DFT results

With DFT-PBEsol, we obtain for the (11-20) surface of 2H-SiC in P63mc (9.3 Å film, hydrogen-capped) a conduction band minimum below the vacuum level of 2.4 eV.
Calculations on the (10-10) surface plane of trigonal Ga2InN3 in #164 (slab thickness = 8.0 Å) with DFT-PBEsol yield a vacuum work function of 4.6 eV.
Calculations on a neutral Se vacancy (site 3 of 3) in monoclinic Se5S in #5 (Se-rich case, periodic cell with 36 atoms) with DFT (LDA) (remark: doubtful: it includes the strain energy of another functional's geometry) yield a defect formation energy of 1.5 eV.
With DFT-PBEsol, we obtain for Ce substituting for Y in YRu2Si2 in I4/mmm (1 in 5) a D(E) averaged from about 0.4 eV below to about 0.4 eV above EF of 0.741 states/eV per atom.